We ran HSE06-D3(BJ)//r²SCAN+rVV10 on the etch step (*O)3SiF + HCl(g) → (*O)2SiClF + *OH (HCl breaking the Si-O back bond) on α-quartz SiO₂(101̄0) surface with 7.6 vicinal Si-OH groups per nm² (computational cell spanning 1.31 nm² in the surface plane) (remark: r2SCAN+rVV10 missed its lab check on barriers) and found that its reaction barrier measured from the adsorbed initial state is 2.13 eV, its TS energy relative to isolated reactants is 1.62 eV and its energy barrier for the reverse reaction is 1.41 eV.

We ran r²SCAN+rVV10 on the etch step (*Ge)GeH3 → *GeH + GeH2(g) (GeH2 leaving) on Ge(111), with one H on each top Ge atom (1.25 nm² cell) (remark: this method missed its lab check on barriers; a lower path may exist; the products lie above the transition state; the saddle covers only part of the step) and found that its reaction barrier is 1.56 eV and its effective barrier (largest energy rise from an earlier to a later state along the pathway, including desorption) is 2.42 eV.